{"formula": "BaMg2Ga6", "sg": "Immm", "case": "In substituting for Ga (3-fold site), 1 in 24", "xc": "PET-OMat-S (machine-learned potential)", "substitution energy E_sub [eV]": 0.49}
{"formula": "CoSi4", "sg": "I4/mmm, tetragonal", "xc": "r2SCAN meta-GGA", "electronic DOS in a window of about ±0.4 eV centered on the Fermi energy [states/eV per atom]": 0.245}
{"formula": "Al4Ga2AuLa", "sg": "P4/mmm, tetragonal", "case": "cadmium substitutional on gallium, sublattice concentration 1/8", "xc": "r2SCAN meta-GGA", "substitution energy E_sub [eV]": 0.62}
{"formula": "C54 titanium digermanide", "xc": "WC", "electronic DOS in a window of about ±0.2 eV centered on the Fermi energy [states/eV per atom]": 0.369}
{"formula": "CaNi4Ga6", "sg": "P-6m2", "xc": "DFT (PBEsol)", "formation energy from the elements [eV per atom]": -0.44}
{"formula": "Sr2Au6AgZn", "sg": "C2/m", "case": "neutral Au vacancy (site 2 of 2), 30-atom cell", "xc": "HSE06 hybrid DFT", "electronic DOS in a window of about ±0.4 eV centered on the Fermi energy [states/eV per atom]": 0.319}
{"formula": "GaIr2CaSi", "sg": "P4/nmm, tetragonal", "xc": "SCAN+rVV10", "remark": "doubtful: it includes the strain energy of another functional's geometry", "formation energy from the elements [eV per atom]": -0.91}
{"formula": "Pb4S2SeTe", "sg": "Pm, monoclinic", "case": "neutral tellurium vacancy, 32-atom cell, μi = μi(pure element)", "xc": "r2SCAN+rVV10", "E_f [eV]": 1.86}
{"formula": "La4Mg5Ca(1 1 0)", "sg": "P4/mmm, tetragonal", "case": "d_slab = 11.1 Å", "xc": "HSE03", "remark": "doubtful", "electronic DOS in a window of about ±0.2 eV centered on the Fermi energy [states/eV per atom]": 0.828}
{"formula": "Cd6SSe4Te(1 0 0)", "sg": "C2, monoclinic", "case": "d_slab = 6.5 Å", "xc": "DFT (PBEsol)", "electron affinity [eV]": 4.09}
{"formula": "PtZnCaGe2", "sg": "I-4m2, tetragonal", "xc": "DFT (PBEsol)", "average volume per atom [Å^3/atom]": 18.3}
{"formula": "InZn2AgSr(0 1 0)", "sg": "Imm2, orthorhombic", "case": "d_slab = 8.7 Å", "xc": "HSE06 hybrid DFT", "work function [eV]": 3.35}
{"formula": "cadmium stannate", "sg": "Pbam, orthorhombic", "case": "selenium substitutional on cadmium, sublattice concentration 1/8", "xc": "PET-OMat-S (machine-learned potential)", "substitution energy E_sub [eV]": 3.12}
{"formula": "Cu4In2SnSb", "sg": "Pm", "xc": "DFT (PBEsol)", "density [g/cm3]": 8.550, "average nearest-neighbor distance ⟨dNN⟩ [Å]": 2.594, "a [Å]": 5.216, "unit-cell parameter b [Å]": 4.063, "cell length c [Å]": 6.637, "lattice angle β of the conventional cell [°]": 90.19}
{"formula": "FeTaZr2", "sg": "P4mm, tetragonal", "xc": "HSE06 hybrid DFT", "net magnetic moment μ [μB/atom]": 0.39}
{"formula": "RhLi2K2O4", "sg": "C2/m, monoclinic", "xc": "optB86b-vdW", "maximum spin magnetic moment on a single atom [μ_B]": 0.586}
{"formula": "SnHfS4", "sg": "P3m1, trigonal", "case": "neutral hafnium on the tin site (site 1 of 2), 48 atoms/cell", "xc": "PBE0", "calculated largest eigenvalue gap in the neighborhood of the Fermi level [eV]": 2.133, "calculated energy gap between occupied and unoccupied states [eV]": 2.133}
{"formula": "Ti3Nb3C2", "sg": "Pmm2", "xc": "PET-MAD-S 1.6 (machine-learned potential)", "Hill-averaged shear modulus GH [GPa]": 72.23, "polycrystalline Young's modulus (Hill) [GPa]": 187.4, "highest phonon frequency at q = 0 for the cell used in the calculation [cm⁻¹]": 704.0, "enthalpy of mixing ΔH_mix from the Pmmn end members Nb3C and Ti3C [meV/atom]": 7.390, "Poisson's ratio νH in the Hill approximation": 0.297, "polycrystalline longitudinal sound velocity [km/s]": 6.311}
{"formula": "SiSn(10-10)", "sg": "P-3m1, trigonal", "case": "H-capped slab of thickness 14.7 Å", "xc": "r2SCAN meta-GGA", "ionization potential (IP) [eV]": 4.54}
{"formula": "WC-type MoN", "sg": "P-6m2", "case": "Sc substituting for Mo, 12.5% Sc", "xc": "HSE06 hybrid DFT", "electronic DOS in a window of about ±0.4 eV centered on the Fermi energy [states/eV per atom]": 0.344}
{"formula": "SrLaGa2", "sg": "P21/m", "xc": "MACE-MPA-0 (machine-learned potential)", "min. optical phonon freq. at Γ (imag. as negative) [cm⁻¹]": 52.64}
{"formula": "La3CoBi", "sg": "R-3m", "case": "In substituting for Bi, 1 in 7", "xc": "r2SCAN+SOC", "remark": "doubtful: it includes the strain energy of another functional's geometry", "substitution energy E_sub [eV]": 0.71}
{"formula": "TlHgCl", "case": "(100)-oriented film, ~9 Å thick, indexed on the ordered crystal's axes, outermost Cl replaced by F", "xc": "HISS", "calculated band gap [eV]": 1.44}
{"formula": "ZnBeSe2(0 1 0)", "sg": "Pmc21, orthorhombic", "case": "d_slab = 6.6 Å", "xc": "HSE06 hybrid DFT", "calculated minimum direct band gap [eV]": 3.514}